Task: estimate the r2SCAN+SOC result for a neutral germanium-on-aluminum antisite defect in Y3PtAl3Ge2 (space group #189) (27-atom supercell).
Answer: density of states within about 0.4 eV of the Fermi energy 0.370 states/eV per atom

Q: What does r2SCAN give for a (100)-oriented TaNb2Si2 surface (space group #127) (film 13.4 angstroms in thickness)?
A: The density of states within about 0.2 eV of the Fermi energy is 0.508 states/eV per atom.